Within r2SCAN meta-GGA, an In atom (bonded to 6 O at 2.10 to 2.38 Å) in amorphous InGaZnO<sub>4</sub> with a low mass density of 5.53 g cm⁻³ (undefected host, quenched structure no. 1) (remark: such values missed their lab check, which had only other elements; a learned potential made the glass) is found to have a ¹¹⁵In nuclear quadrupole coupling constant (C_Q) of -161 MHz and a η (EFG) of 0.83.